{"compound": "orthorhombic Tb₂O₂(CO₃)", "space_group": "Cmcm", "method": "r²SCAN shifted to the HSE06 gap", "refractive index at 589 nm (along a)": 1.80, "refractive index at 589 nm (along b)": 1.90, "refractive index at 589 nm (along c)": 1.89}
{"compound": "rhombohedral YScSe₃", "space_group": "R3", "method": "r²SCAN+rVV10 shifted to the HSE06 gap", "refractive index at 589 nm (across c)": 2.93, "refractive index at 589 nm (along c)": 3.02}